Calculated properties

bare bixbyite In2O3(111), F atom (in F5W; bonded to W; F-W 1.88 Å) of reacted WF6 (split into F5W (on In and O) and F (on In)), coverage 0.56 per nm²
functional: r²SCAN on r²SCAN+rVV10 geometries
remark: other products may be lower; less sure, as electrons probably drifted into a level that the hole pulls down
atoms-in-molecules (AIM) charge on F with the core vacancy present and its charge counted: 0.05 e
core-hole-induced increase in the adsorbate's Bader electron count (overestimates CT): 0.34

rock salt Al0.67Sc0.33N with P on 4.17% of the anion sites, stress-free, Al<sub>32</sub>Sc<sub>16</sub>P<sub>2</sub>N<sub>46</sub> SQS supercell, one configuration
functional: r²SCAN+rVV10
cell volume normalized per cation site: 19.40 Å³

LuCu<sub>2</sub> in Imma
functional: PBEsol
remark: not checked against measurements
ballistic-limit conductance per cross-sectional area, current crossing the (111) plane: 0.696 ×10¹⁵ S/m²
ballistic conductance per area, mean over all planes: 0.626 ×10¹⁵ S/m²

Se-doped SiGe (F-43m, 6.25% of Si sites substituted, 1.5×10²¹ cm⁻³), non-SOC calculation, atomically ordered alloy, regular array of charge-neutral dopants, local symmetry -43m, undoped lattice constants from r2SCAN
functional: TASK on r²SCAN geometries
remark: not checked against measurements
computed bandgap of the undoped material: 1.105 eV

reaction Zr(N(CH3)2)3(Cp)* → Zr(N(CH3)2)2(Cp)* + N(CH3)2* on Al-terminated D023-ZrAl3(110)
functional: optB88-vdW//rev-vdW-DF2
remark: the same calculation in rev-vdW-DF2 missed its lab check
barrier height from the adsorbed reactant to the transition state: 0.19 eV
TS energy vs. gas-phase reactant: -1.54 eV

the aqueous cleavage of the Si-O bond of Si(OSiH3)2(O⁻)-OSiH3 (a cluster model of SiO2 in an alkali) by HF, 3 further explicit waters, etchant at 1 mol/L, associative path
functional: PBE0-D3(BJ)/SMD//B3LYP-D4
remark: this method missed its lab check
Gibbs free energy of the reactant complex relative to the separated reactants at 25 °C: -33.5 kJ/mol
Gibbs free energy of the first transition state (Si-F bond formation) relative to the separated reactants at 25 °C: -3.2 kJ/mol
G<sub>rel</sub> of the intermediate (adduct, 25 °C, separated reactants as reference): -21.2 kJ/mol
ΔG<sub>TS2</sub> relative to the free reactants (Si-O breaking, T = 25 °C): 21.6 kJ/mol
ΔG(separated reactants → product complex) at 25 °C: -24.9 kJ/mol

monoclinic ZrO<sub>2</sub>, Al–H defect pair (Al<sub>Zr</sub>–H<sub>i</sub>), charge +1, spin 1/2, about C1 symmetry, nucleus: O with 1 Al at 1.96 Å and 3 Zr at 2.14 to 2.34 Å, 2.7 Å from the atom with the most spin
functional: r²SCAN on HSE06 geometries
remark: a lower, rearranged state exists; in a test radical the isotropic part was over 25% off the all-electron value
isotropic part of the ¹⁷O hyperfine tensor: -5.11 MHz
anisotropic ¹⁷O hyperfine coupling constant b (A∥ = a + 2b): -5.80 MHz

a-GaZnO (Ga:Zn = 1:5), O atom (bonded to 1 Ga and 3 Zn; 2.46 Å from the defect) at interstitial H (charge -1; as H on metal; nearest metals Zn at 1.6 Å, Ga at 1.7 Å, Ga at 3.1 Å, Zn at 3.2 Å and Zn at 3.4 Å)
functional: r2SCAN
remark: such values missed their lab check; a learned potential made the glass; usually not the lowest form at this charge
nuclear quadrupole coupling constant C_Q of ¹⁷O: -2.28 MHz
quadrupolar asymmetry: 0.64

H-precovered InN(0001), reaction site excepted, reaction N2H4(g) + CH3* → N2H3* + CH4(g) (exchange with a surface group; the molecule's H atom bonds to the surface group's C atom, and the rest of the molecule stays on the surface) at a surface In atom, 75% H coverage of the top-layer atoms, H bonded to a neighbouring In, lateral cell area 1.30 nm²
functional: transition-state theory on RPBE//r²SCAN+rVV10
remark: not checked against measurements
log10 of the gas-surface reaction rate in s⁻¹ per free site at a reactant gas pressure of 1 Torr and 400 °C: -2.9
log10 of the gas-surface reaction rate in s⁻¹ per free site at a reactant gas pressure of 1 Torr and 550 °C: -2.1
log10 of the gas-surface reaction rate in s⁻¹ per free site at a reactant gas pressure of 1 Torr and 700 °C: -1.6
base-10 logarithm of the rate constant (s⁻¹) at 400 °C, with the adsorbed state as the initial state: 3.3
base-10 logarithm of the rate constant (s⁻¹) at 550 °C, with the adsorbed state as the initial state: 5.0
base-10 logarithm of the rate constant (s⁻¹) at 700 °C, with the adsorbed state as the initial state: 6.1

gas-phase silylation reaction BBr<sub>3</sub> + Si<sub>2</sub>Cl<sub>6</sub> → BBr<sub>2</sub>SiCl<sub>3</sub> + SiBrCl<sub>3</sub>
functional: ωB97X-D3(BJ)
first reactant's reacting B–Br bond length: 1.89 Å
Mayer bond order of the reacting B-Br bond in the first reactant: 1.38
Hirshfeld charge q_B in reactant 1: 0.09 e
Si–Si distance of the second reactant's reacting bond: 2.31 Å
Mayer bond order (MBO) of the second reactant's reacting Si–Si bond: 0.90
Hirshfeld partial charge on Si at the reaction site of the second reactant: 0.24 e

Si(110) covered with hydrogen except at the reacting site, band of the wag of GeH2 bonded to Ge and Si (mixed with the bend of SiH bonded to three Si; one mode per cell) at the reacting site after the step Ge2H6(g) → Ge2H5* + H* (at two bonded surface atoms (bare Si and bare Si)), lateral cell size 1.3 nm²
functional: r²SCAN+rVV10
remark: the product may have lower forms
assigned motion's contribution to the vibrational band: 47 %

diamond-cubic Ge, C–vacancy defect pair (C<sub>Ge</sub>–Vac<sub>Ge</sub>), at the measured lattice, charge -1, spin 1/2, about Cs symmetry, nucleus: Ge with 4 Ge at 2.45 Å, 6.42 Å from the atom with the most spin, mean of 2 alike
functional: PBEsol on HSE06 geometries
remark: sensitive to the k-mesh; the isotropic part lacks core polarization
isotropic component of the germanium-73 hyperfine tensor: -1.15 MHz
anisotropic ⁷³Ge hyperfine coupling constant b (A∥ = a + 2b): -0.71 MHz

hydroxylated hexagonal La<sub>2</sub>O<sub>3</sub>(0001) (10.0 OH/nm²), surface O atom (bonded to H and 2 La; donating an H bond to O; 0.1 Å above the adsorbate-free surface's top heavy atom) beside the adsorbed product of the step O-Zr(NEtMe)3* + H2O → O-Zr(NEtMe)2(OH)* + HNEtMe (earlier: Zr(NEtMe)4 binds at O-H and loses NEtMe as HNEtMe), surface concentration Γ = 0.83 nm⁻²
functional: HSE06 ΔSCF on r²SCAN+rVV10 geometries
remark: its lab check passed, but had no case like this; one of several forms of this termination; the surface is metastable, as it has a lower form; the product may have lower forms; a little less sure, as it converged slowly
O 1s core ionization energy (relative to the vacuum level of the surface with no adsorbate, calibrated using one experimental peak): 533.43 eV

low-cristobalite SiO<sub>2</sub>(101) carrying 4.9 single (Q³) SiOH groups per 100 Å², reaction O-SiH3* + HCOOH → O-SiH2(O2CH)* + H2 (co-reactant's ligand exchange; following O-H* + SiH3(NiPr2) → O-SiH3* + HNiPr2; the grafted Si is bonded to one O of the surface), periodic cell with a 1.63 nm² cross section
functional: HSE06-D3(BJ)//r²SCAN+rVV10 with a CCSD(T) cluster correction
remark: not checked against measurements
adsorption energy E<sub>ads</sub> of the reactant (negative = exothermic): -0.76 eV
final-state energy with the by-product desorbed, referenced to the isolated reactants: -0.90 eV
reaction energy ΔE<sub>r</sub> before product desorption, referenced to the separated reactants: -0.95 eV
ΔE for desorption of the volatile product: 0.04 eV

gas-phase oxidative addition Pt(acac)2 + CH3OH → PtH(CH3O)(acac)2, acac: acetylacetonate
functional: ωB97X-D3(BJ)
ΔS of reaction at 1 bar and 298 K: -159.1 J/(mol K)
zero-point energy correction to the reaction enthalpy: 0.7 kJ/mol

rhombohedral Sb<sub>2</sub>Te<sub>3</sub> in R-3m, Ba replacing Sb (Ba<sub>Sb</sub>)
functional: r²SCAN+rVV10 with HSE06 band edges + a hydrogenic model with r²SCAN's band mass
remark: an unsure finite-size correction; spin-orbit coupling matters here, and is left out; this method missed its lab check
(0/−1) defect level above the top of the valence band: 0.00 eV
(0/−1) defect level below the bottom of the conduction band: 0.43 eV

ordered Hf<sub>0.5</sub>Zr<sub>0.5</sub>O<sub>2</sub> in Pc, Ta–vacancy defect pair (Ta<sub>Hf</sub>–Vac<sub>O</sub>), polar orthorhombic phase, Hf and Zr in alternate (001) planes, charge -2, spin 1/2, on the O site with 1 Hf and 2 Zr at a mean 2.11 Å, about C1 symmetry, nucleus: Hf with 7 O at 2.05 to 2.27 Å, 3.45 Å from the atom with the most spin
functional: r²SCAN on HSE06 geometries
Voronoi spin population of the atom: 0.001 electrons

Co in place of one Ru atom 0.7 Å below the Ru(10-10) surface
functional: RPBE on rescaled rev-vdW-DF2 geometries
remark: the same calculation in rev-vdW-DF2 missed its lab check on pure metals; its moment differs between functionals, so its structure may too
energy of substituting an atom from ferromagnetic solid cobalt for ruthenium, with the removed atom going to solid ruthenium: 0.12 eV

pristine AlAs(110), reaction Be (adatom) + Al (top layer) → Be (top layer) + Al (adatom) (incorporation of an adatom), periodic cell with a 1.36 nm² cross section
functional: r²SCAN+rVV10
remark: its k-points omit Γ, so the gap may be too wide
highest occupied level of the slab (with Be as an adatom, relative to vacuum): -5.24 eV
lowest unoccupied level of the slab (with Be as an adatom, relative to vacuum): -3.87 eV
highest occupied level of the slab (with Be in the top layer, and the Al atom that it displaced as an adatom nearby, relative to vacuum): -5.35 eV
lowest unoccupied level of the slab (with Be in the top layer, and the Al atom that it displaced as an adatom nearby, relative to vacuum): -3.77 eV

InAl3P4 in P-43m, interstitial Ni, an ordered alloy
functional: HSE06
remark: a lower state may be missing; a charge may not be stable; this method missed its lab check
most positive thermodynamically stable charge state: 2 e

sphalerite-type ZnS(110) with a 2:1 mix of molecular and dissociated (SH + H) H<sub>2</sub>S, totaling one molecule per surface Zn, band of the S-H stretch of hydrogen-bonded SH2 bonded to Zn (the higher in wavenumber of 2 such; one mode per cell) at the reacting site before the step S-H* + HfCl4 → S-HfCl3* + HCl, lateral cell size 1.2 nm²
functional: rev-vdW-DF2
average bond length for the stretching mode: 1.390 Å

w-AlN, Co replacing Al (Co<sub>Al</sub>), charge -1, spin 3/2, about C3v symmetry, nucleus: N with 3 Al at 1.84 to 1.86 Å and 1 Co at 2.02 Å, 2.02 Å from the atom with the most spin, mean of 3 alike
functional: PBEsol on HSE06 geometries
a<sub>iso</sub>(¹⁴N): 3.40 MHz
¹⁴N anisotropic hyperfine constant b (A∥ = a + 2b): 1.09 MHz
quadrupolar coupling constant C<sub>Q</sub> for nitrogen-14: 0.55 MHz
Voronoi spin population of the atom: 0.106 electrons

monoclinic HfO2 in P21/c, F on O's site next to Sc on Hf's site, charge -1, spin 1/2, on the O site with 3 Hf at a mean 2.08 Å, about C1 symmetry, nucleus: Hf with 7 O at 2.07 to 2.24 Å, 3.22 Å from the atom with the most spin
functional: PBEsol on HSE06 geometries
remark: hardly checked against measurements for such a metal; the orbital term is left out, and may be large; the isotropic part lacks core polarization
isotropic hyperfine coupling constant of ¹⁷⁷Hf: -10.4 MHz
¹⁷⁷Hf dipolar HFC A<sub>dip</sub> (A∥ = A<sub>iso</sub> + 2A_dip): 5.28 MHz

rhombohedral YOF in R-3m, Se on F's site
functional: G₀W₀@r²SCAN + r²SCAN relaxation energies
remark: an unsure finite-size correction; the host's gap may be too narrow; not converged with the cell's size; not checked against measurements
(+5/+3) defect level above the top of the valence band: 2.04 eV
(+3/+1) defect level above the top of the valence band: 2.13 eV

clean GaAs(110) slab, Al atom (bonded to 3 C, and to As of the surface) of intact adsorbed AlEt3, surface concentration Γ = 0.74 nm⁻²
functional: PBEsol ΔSCF on r²SCAN+rVV10 geometries
remark: not checked against measurements; partly dissociated, with a bond stretched by over 18%
ΔE<sub>B</sub>(Al 2p3/2) vs. gas-phase Al(C2H5)3 (Al bonded to 3 C): -0.89 eV

non-crystalline In–Ga–Zn oxide with [In]:[Ga]:[Zn] = 2:1:2, Zn atom (bonded to 4 O; 3.79 Å from the defect) at two interstitial H from a split H2 (charge 0; as one H on metal and a hydroxyl; the metals nearest to either H are In at 1.9 Å, Zn at 2.4 Å, Zn at 2.4 Å, Zn at 2.5 Å and Zn at 2.5 Å)
functional: LAK on r²SCAN geometries
remark: such values missed their lab check; a learned potential made the glass; the sign means little, as η is near 1
nuclear quadrupole coupling constant C_Q of ⁶⁷Zn: -9.7 MHz

non-crystalline In–Ga–Zn oxide with [In]:[Ga]:[Zn] = 4:1:1, In atom (bonded to 6 O; 3.89 Å from the defect) at an O vacancy (charge +2; the missing O was bonded to 3 In and 1 Ga; nearest metals Ga at 2.3 Å, In at 2.6 Å, In at 2.6 Å, In at 2.6 Å and Zn at 2.7 Å)
functional: HSE06 on r²SCAN geometries
remark: such values missed their lab check, which had only other elements; a learned potential made the glass
¹¹⁵In NQCC (C_Q): -278 MHz

gaseous Zr(NH2)(NMe2), name: amido(dimethylamido)zirconium
functional: binary-encounter-Bethe (BEB) theory on G0W0 levels//ωB97X-D3(BJ)
remark: not checked against measurements; a ground state's spin is unsure; spin-contaminated
Maxwellian electron-impact ionization rate coefficient at T<sub>e</sub> = 2 eV: 3.3e-15 m³/s
Maxwellian electron-impact ionization rate coefficient at T<sub>e</sub> = 3 eV: 1.3e-14 m³/s
Maxwellian electron-impact ionization rate coefficient at T<sub>e</sub> = 5 eV: 4.9e-14 m³/s
Maxwellian electron-impact ionization rate coefficient at T<sub>e</sub> = 10 eV: 1.7e-13 m³/s

a-GaZnO (Ga:Zn = 1:1), Zn atom (bonded to 4 O; 3.67 Å from the defect) at an O vacancy (charge +2; the missing O was bonded to 1 Ga and 3 Zn; nearest metals Ga at 2.1 Å, Zn at 2.2 Å, Zn at 2.3 Å, Zn at 2.4 Å and Zn at 3.7 Å)
functional: r2SCAN
remark: not checked against measurements; a learned potential made the glass; without the cell's charged background, about 0.2 eV higher per unit of positive charge; with the core hole its sign may differ
Zn 1s binding energy shift without final-state effects, relative to the Zn average in the defect-free film: -0.05 eV
ΔE<sub>B</sub>(Zn 1s, initial state) with respect to the same site in the defect-free cell: 0.37 eV

a shorted capacitor of wurtzite AlN (0001) between W(110) electrodes, 8 cation planes thick, bcc W strained to fit the film, abrupt single-domain model, polarized from bottom to top, with one N vacancy in the layer of cation plane 3 from the bottom, one per 42 Å², neutral cell
functional: r²SCAN+rVV10
remark: not checked against measurements
vacancy–N NN distance in the optimized structure: 3.00 Å
vacancy–Al NN distance in the optimized structure: 1.89 Å

MgO in Fm-3m, Ga on Mg's site next to a vacancy of O, charge 0, spin 1/2, about C4v symmetry, nucleus: Mg with 5 O at 2.06 to 2.11 Å, 2.86 Å from the atom with the most spin, mean of 4 alike
functional: r²SCAN on HSE06 geometries
C<sub>Q</sub>(²⁵Mg): 3.90 MHz
Voronoi spin population of the atom: 0.054 electrons

gaseous AsMe2(OSiMe3), name: dimethyl(trimethylsiloxy)arsine
functional: G0W0@ωB97X-D3(BJ)//ωB97X-D3(BJ)
remark: not checked against measurements
binding energy of occupied level 15 counted down from the HOMO, degenerate levels counted once: 22.1 eV
binding energy of occupied level 16 counted down from the HOMO, degenerate levels counted once: 22.8 eV
binding energy of occupied level 17 counted down from the HOMO, degenerate levels counted once: 23.3 eV
binding energy of occupied level 18 counted down from the HOMO, degenerate levels counted once: 29.6 eV